Computed values

Crystal	Functional	Remark	Segregation energy referenced to the identical defect in bulk NiSi2 (negative values favor segregation) [eV]
diffusion of the pair of substitutional Cl and a vacancy on Si sites along the Σ5 (310)[001] symmetric tilt grain boundary in fluorite NiSi2	r2SCAN	not checked against measurements	-0.77